Calculated properties

amorphous SiO2 film surface with an areal OH density of 4.1/nm², reaction O-H* + Hf(NEtMe)4 → O-Hf(NEtMe)3* + HNEtMe (Hf(NEtMe)4 = tetrakis(ethylmethylamido)hafnium) at a full inhibitor layer of acetic acid (bound by AcOH + OH* → C2H3O2* + H2O; 3.4 per nm²), less one molecule per cell,, 10 Pa gas pressure, 1.45 nm² cell | transition-state theory on rev-vdW-DF2//r2SCAN+rVV10 (remark: not checked against measurements; from a constrained structure, not a true saddle; one patch of a glass that a learned potential made; the slab has a lower form; with estimated vibrations) | Arrhenius E_a of the reaction from the adsorbed state at 250 °C: 0.10 eV | log10(k/s⁻¹) from the adsorbed state at 250 °C: 12.1 | log10 of the rate constant of the reverse reaction in s⁻¹ at 250 °C: -0.3 | log10 of the reactive sticking probability at 250 °C: -6.1